Simulation summary

cuprostibite (Cu2Sb), after r2SCAN structural relaxation
functional: HSE06 + Boltzmann transport with a constant mean free path
remark: the same calculation in r2SCAN missed its lab check
ordinary weak-field Hall coefficient at 295 K (negative if electron-like) (field along a): 1.30 ×10⁻¹⁰ m³/C
ordinary weak-field Hall coefficient at 295 K (negative if electron-like) (field along c): 1.67 ×10⁻¹⁰ m³/C
ordinary weak-field Hall coefficient at 295 K (negative if electron-like) (averaged over directions): 1.42 ×10⁻¹⁰ m³/C

YCoAl2 [Cmcm], r2SCAN-relaxed structure, a < c < b
functional: r2SCAN+SOC + Boltzmann transport with a constant mean free path
remark: the same calculation in r2SCAN missed its lab check
ordinary weak-field Hall coefficient at 295 K (negative if electron-like) (field along a): -2.71 ×10⁻¹⁰ m³/C
ordinary weak-field Hall coefficient at 295 K (negative if electron-like) (field along b): 1.31 ×10⁻¹⁰ m³/C
ordinary weak-field Hall coefficient at 295 K (negative if electron-like) (field along c): -1.91 ×10⁻¹⁰ m³/C
ordinary weak-field Hall coefficient at 295 K (negative if electron-like) (averaged over directions): -1.10 ×10⁻¹⁰ m³/C

La3Ni4Ga2 [C2/m], structure optimized with r2SCAN, axes chosen so that a > c > b
functional: r2SCAN + Boltzmann transport with a constant relaxation time
remark: this method missed its lab check on Hall coefficients for a constant mean free path
ordinary weak-field Hall coefficient at 295 K (negative if electron-like) (averaged over directions): 1.44 ×10⁻¹⁰ m³/C

Ni5Ga3 [Cmmm], r2SCAN structure, axes c < a < b
functional: PBEsol + Boltzmann transport with a constant mean free path
remark: the same calculation in r2SCAN missed its lab check; a component's sign depends on the scattering that is assumed
ordinary weak-field Hall coefficient at 295 K (negative if electron-like) (field along a): -2.25 ×10⁻¹⁰ m³/C
ordinary weak-field Hall coefficient at 295 K (negative if electron-like) (field along b): -3.22 ×10⁻¹⁰ m³/C
ordinary weak-field Hall coefficient at 295 K (negative if electron-like) (field along c): -0.549 ×10⁻¹⁰ m³/C
ordinary weak-field Hall coefficient at 295 K (negative if electron-like) (averaged over directions): -2.01 ×10⁻¹⁰ m³/C

PdGa [P2_13], after r2SCAN structural relaxation
functional: r2SCAN+SOC + Boltzmann transport with a constant relaxation time
remark: the same calculation in r2SCAN missed its lab check on Hall coefficients for a constant mean free path
ordinary weak-field Hall coefficient at 295 K (negative if electron-like): 3.50 ×10⁻¹⁰ m³/C

La2Ru3Ge5 [Ibam], r2SCAN structure, axes c < a < b
functional: PBEsol + Boltzmann transport with a constant relaxation time
remark: the same calculation in r2SCAN missed its lab check on Hall coefficients for a constant mean free path; so anisotropic that a polycrystal's value can lie far from the mean
ordinary weak-field Hall coefficient at 295 K (negative if electron-like) (field along a): 7.66 ×10⁻¹⁰ m³/C
ordinary weak-field Hall coefficient at 295 K (negative if electron-like) (field along b): 41.7 ×10⁻¹⁰ m³/C
ordinary weak-field Hall coefficient at 295 K (negative if electron-like) (field along c): -1.40 ×10⁻¹⁰ m³/C
ordinary weak-field Hall coefficient at 295 K (negative if electron-like) (averaged over directions): 16.0 ×10⁻¹⁰ m³/C

KCu4S3 [P4/mmm], after r2SCAN structural relaxation
functional: LAK + Boltzmann transport with a constant relaxation time
remark: the same calculation in r2SCAN missed its lab check on Hall coefficients for a constant mean free path; so anisotropic that a polycrystal's value can lie far from the mean
ordinary weak-field Hall coefficient at 295 K (negative if electron-like) (field along a): 9.75 ×10⁻¹⁰ m³/C
ordinary weak-field Hall coefficient at 295 K (negative if electron-like) (field along c): 3.75 ×10⁻¹⁰ m³/C
ordinary weak-field Hall coefficient at 295 K (negative if electron-like) (averaged over directions): 7.75 ×10⁻¹⁰ m³/C

Pd4S [P-42_1c], after r2SCAN structural relaxation
functional: PBEsol + Boltzmann transport with a constant mean free path
remark: the same calculation in r2SCAN missed its lab check; the mean Hall coefficient's sign depends on the scattering that is assumed
ordinary weak-field Hall coefficient at 295 K (negative if electron-like) (field along a): 2.96 ×10⁻¹⁰ m³/C
ordinary weak-field Hall coefficient at 295 K (negative if electron-like) (field along c): 0.177 ×10⁻¹⁰ m³/C
ordinary weak-field Hall coefficient at 295 K (negative if electron-like) (averaged over directions): 2.04 ×10⁻¹⁰ m³/C

Li2Ni12P7 [P-6], r2SCAN structure
functional: PBEsol + Boltzmann transport with a constant mean free path
remark: the same calculation in r2SCAN missed its lab check; a component's sign depends on the scattering that is assumed; so anisotropic that a polycrystal's value can lie far from the mean
ordinary weak-field Hall coefficient at 295 K (negative if electron-like) (field along a): 2.31 ×10⁻¹⁰ m³/C
ordinary weak-field Hall coefficient at 295 K (negative if electron-like) (field along c): 0.069 ×10⁻¹⁰ m³/C
ordinary weak-field Hall coefficient at 295 K (negative if electron-like) (averaged over directions): 1.57 ×10⁻¹⁰ m³/C

Hf4Al3 [P6/mmm], after r2SCAN structural relaxation
functional: PBEsol + Boltzmann transport with a constant mean free path
remark: the same calculation in r2SCAN missed its lab check; the mean Hall coefficient's sign depends on the scattering that is assumed; so anisotropic that a polycrystal's value can lie far from the mean
ordinary weak-field Hall coefficient at 295 K (negative if electron-like) (field along a): 3.21 ×10⁻¹⁰ m³/C
ordinary weak-field Hall coefficient at 295 K (negative if electron-like) (field along c): -0.535 ×10⁻¹⁰ m³/C
ordinary weak-field Hall coefficient at 295 K (negative if electron-like) (averaged over directions): 1.96 ×10⁻¹⁰ m³/C

Re3As7 [Im-3m], after r2SCAN structural relaxation
functional: r2SCAN+SOC + Boltzmann transport with a constant mean free path
remark: the same calculation in r2SCAN missed its lab check; the mean Hall coefficient's sign depends on the scattering that is assumed
ordinary weak-field Hall coefficient at 295 K (negative if electron-like): -7.03 ×10⁻¹⁰ m³/C

HfAuGa [P-6m2], after r2SCAN structural relaxation
functional: r2SCAN+SOC + Boltzmann transport with a constant mean free path
remark: the same calculation in r2SCAN missed its lab check; the mean Hall coefficient's sign depends on the scattering that is assumed
ordinary weak-field Hall coefficient at 295 K (negative if electron-like) (field along a): -19.0 ×10⁻¹⁰ m³/C
ordinary weak-field Hall coefficient at 295 K (negative if electron-like) (field along c): 23.0 ×10⁻¹⁰ m³/C
ordinary weak-field Hall coefficient at 295 K (negative if electron-like) (averaged over directions): -4.99 ×10⁻¹⁰ m³/C

LuRhSn [P-62m], after r2SCAN structural relaxation
functional: PBEsol + Boltzmann transport with a constant mean free path
remark: the same calculation in r2SCAN missed its lab check
ordinary weak-field Hall coefficient at 295 K (negative if electron-like) (field along a): 1.26 ×10⁻¹⁰ m³/C
ordinary weak-field Hall coefficient at 295 K (negative if electron-like) (field along c): 6.96 ×10⁻¹⁰ m³/C
ordinary weak-field Hall coefficient at 295 K (negative if electron-like) (averaged over directions): 3.16 ×10⁻¹⁰ m³/C

Ba3Sn5 [Cmcm], r²SCAN meta-GGA geometry, axes labelled c, a, b from longest to shortest
functional: HSE06 + Boltzmann transport with a constant relaxation time
remark: the same calculation in r2SCAN missed its lab check on Hall coefficients for a constant mean free path
ordinary weak-field Hall coefficient at 295 K (negative if electron-like) (field along a): 8.89 ×10⁻¹⁰ m³/C
ordinary weak-field Hall coefficient at 295 K (negative if electron-like) (field along b): 12.8 ×10⁻¹⁰ m³/C
ordinary weak-field Hall coefficient at 295 K (negative if electron-like) (field along c): -3.95 ×10⁻¹⁰ m³/C
ordinary weak-field Hall coefficient at 295 K (negative if electron-like) (averaged over directions): 5.91 ×10⁻¹⁰ m³/C

V2C [Pbcn], r2SCAN-relaxed structure, a < c < b
functional: HSE06 + Boltzmann transport with a constant relaxation time
remark: the same calculation in r2SCAN missed its lab check on Hall coefficients for a constant mean free path
ordinary weak-field Hall coefficient at 295 K (negative if electron-like) (field along a): 9.14 ×10⁻¹⁰ m³/C
ordinary weak-field Hall coefficient at 295 K (negative if electron-like) (field along b): 1.31 ×10⁻¹⁰ m³/C
ordinary weak-field Hall coefficient at 295 K (negative if electron-like) (field along c): 6.69 ×10⁻¹⁰ m³/C
ordinary weak-field Hall coefficient at 295 K (negative if electron-like) (averaged over directions): 5.71 ×10⁻¹⁰ m³/C

rutile NbO2, after r2SCAN structural relaxation
functional: HSE06 + Boltzmann transport with a constant mean free path
remark: the same calculation in r2SCAN missed its lab check; the lattice has imaginary phonons at 295 K in one or more functionals; so anisotropic that a polycrystal's value can lie far from the mean
ordinary weak-field Hall coefficient at 295 K (negative if electron-like) (field along a): -2.80 ×10⁻¹⁰ m³/C
ordinary weak-field Hall coefficient at 295 K (negative if electron-like) (field along c): -16.5 ×10⁻¹⁰ m³/C
ordinary weak-field Hall coefficient at 295 K (negative if electron-like) (averaged over directions): -7.36 ×10⁻¹⁰ m³/C

CaMgPb [Pnma], r²SCAN meta-GGA geometry, axes labelled c, a, b from longest to shortest
functional: LAK + Boltzmann transport with a constant mean free path
remark: the same calculation in r2SCAN missed its lab check; its Fermi surface is small, so slight doping could change this greatly
ordinary weak-field Hall coefficient at 295 K (negative if electron-like) (field along a): -30.0 ×10⁻¹⁰ m³/C
ordinary weak-field Hall coefficient at 295 K (negative if electron-like) (field along b): 7.68 ×10⁻¹⁰ m³/C
ordinary weak-field Hall coefficient at 295 K (negative if electron-like) (field along c): 32.5 ×10⁻¹⁰ m³/C
ordinary weak-field Hall coefficient at 295 K (negative if electron-like) (averaged over directions): 3.37 ×10⁻¹⁰ m³/C

Cu3Au-type PtCu3, after r2SCAN structural relaxation
functional: PBEsol + Boltzmann transport with a constant relaxation time
remark: the same calculation in r2SCAN missed its lab check on Hall coefficients for a constant mean free path; the mean Hall coefficient's sign depends on the scattering that is assumed
ordinary weak-field Hall coefficient at 295 K (negative if electron-like): -0.473 ×10⁻¹⁰ m³/C

YB2C2 [P4/mbm], after r2SCAN structural relaxation
functional: PBEsol + Boltzmann transport with a constant relaxation time
remark: the same calculation in r2SCAN missed its lab check on Hall coefficients for a constant mean free path
ordinary weak-field Hall coefficient at 295 K (negative if electron-like) (field along a): -2.43 ×10⁻¹⁰ m³/C
ordinary weak-field Hall coefficient at 295 K (negative if electron-like) (field along c): -2.86 ×10⁻¹⁰ m³/C
ordinary weak-field Hall coefficient at 295 K (negative if electron-like) (averaged over directions): -2.57 ×10⁻¹⁰ m³/C

LuAlB4 [Pbam], geometry optimized at the r²SCAN level, axis convention c < a < b
functional: LAK + Boltzmann transport with a constant mean free path
remark: the same calculation in r2SCAN missed its lab check; the mean Hall coefficient's sign depends on the scattering that is assumed; so anisotropic that a polycrystal's value can lie far from the mean
ordinary weak-field Hall coefficient at 295 K (negative if electron-like) (field along a): 5.45 ×10⁻¹⁰ m³/C
ordinary weak-field Hall coefficient at 295 K (negative if electron-like) (field along b): -1.33 ×10⁻¹⁰ m³/C
ordinary weak-field Hall coefficient at 295 K (negative if electron-like) (field along c): -4.58 ×10⁻¹⁰ m³/C
ordinary weak-field Hall coefficient at 295 K (negative if electron-like) (averaged over directions): -0.150 ×10⁻¹⁰ m³/C

ScPtGa [Pnma], r2SCAN structure, axes b < a < c
functional: r2SCAN+SOC + Boltzmann transport with a constant mean free path
remark: the same calculation in r2SCAN missed its lab check; a component's sign depends on the scattering that is assumed; so anisotropic that a polycrystal's value can lie far from the mean
ordinary weak-field Hall coefficient at 295 K (negative if electron-like) (field along a): 3.61 ×10⁻¹⁰ m³/C
ordinary weak-field Hall coefficient at 295 K (negative if electron-like) (field along b): -0.423 ×10⁻¹⁰ m³/C
ordinary weak-field Hall coefficient at 295 K (negative if electron-like) (field along c): -0.627 ×10⁻¹⁰ m³/C
ordinary weak-field Hall coefficient at 295 K (negative if electron-like) (averaged over directions): 0.854 ×10⁻¹⁰ m³/C

α-Mg
functional: r2SCAN + Boltzmann transport with electron-phonon scattering
remark: this method missed its lab check on Hall coefficients for a constant mean free path
ordinary weak-field Hall coefficient at 295 K (negative if electron-like) (field along a): -0.398 ×10⁻¹⁰ m³/C
ordinary weak-field Hall coefficient at 295 K (negative if electron-like) (field along c): -0.318 ×10⁻¹⁰ m³/C
ordinary weak-field Hall coefficient at 295 K (negative if electron-like) (averaged over directions): -0.371 ×10⁻¹⁰ m³/C
phonon-limited Hall mobility at 295 K (from the means over directions): 9.2 cm²/(V s)

LaOsSi3 [I4mm], r2SCAN structure
functional: r2SCAN + Boltzmann transport with a constant relaxation time
remark: this method missed its lab check on Hall coefficients for a constant mean free path
ordinary weak-field Hall coefficient at 295 K (negative if electron-like) (field along a): 2.37 ×10⁻¹⁰ m³/C
ordinary weak-field Hall coefficient at 295 K (negative if electron-like) (field along c): 2.65 ×10⁻¹⁰ m³/C
ordinary weak-field Hall coefficient at 295 K (negative if electron-like) (averaged over directions): 2.46 ×10⁻¹⁰ m³/C

Nb5B6 [Cmmm], r2SCAN structure, axes a < c < b
functional: LAK + Boltzmann transport with a constant mean free path
remark: the same calculation in r2SCAN missed its lab check
ordinary weak-field Hall coefficient at 295 K (negative if electron-like) (field along a): -5.12 ×10⁻¹⁰ m³/C
ordinary weak-field Hall coefficient at 295 K (negative if electron-like) (field along b): -2.60 ×10⁻¹⁰ m³/C
ordinary weak-field Hall coefficient at 295 K (negative if electron-like) (field along c): -0.871 ×10⁻¹⁰ m³/C
ordinary weak-field Hall coefficient at 295 K (negative if electron-like) (averaged over directions): -2.86 ×10⁻¹⁰ m³/C